First-principles data

| compound | symmetry | functional | remark | top optical phonon [cm-1] |
|---|---|---|---|---|
| orthorhombic Bi2TiO5 | Cmc21 | DFT (r2SCAN) | without LO-TO splitting | 864 |
| Be3Mn4Ge3O12S | P-43n | r2SCAN+U | without LO-TO splitting | 879 |
| trigonal YCu2ScO4 | P-3m1 | DFT (r2SCAN) | without LO-TO splitting | 737 |
| orthorhombic C11H6Li2N6O | Ima2 | r2SCAN+rVV10 | has imaginary modes; without LO-TO splitting | 3172 |
| MnGaSn2S5 | Cmc21 | r2SCAN+rVV10 | without LO-TO splitting | 378 |
| monoclinic Ca3CuRhO6 | C2/c | PBEsol+U | without LO-TO splitting | 637 |
| elpasolite Cs2NaScF6 | Fm-3m | DFT (r2SCAN) | without LO-TO splitting | 481 |
| tetragonal Ba2NdCu2NbO8 | P4/mmm | DFT (r2SCAN) | has imaginary modes; without LO-TO splitting | 665 |